DFT results

HfZr4O10 (I4/m), Y substituting for Hf, 1 in 4
functional: GGA-PBE
remark: doubtful
substitution energy E_sub: 1.76 eV